DFT results

Formula & Symmetry & System & Method & Remark & Binding energy E$_{b}$ (positive values indicate an attractive interaction) [eV] \\
\hline
Cu & Fm$\bar{3}$m & interstitial C paired with Mg substituting for Cu, cell with 108 lattice sites, defect–defect distance 4.04 Å, 1 bridging host atom, C 6-fold coordinated to Cu & RPBE on rescaled r2SCAN geometries & not checked against measurements & 0.014 \\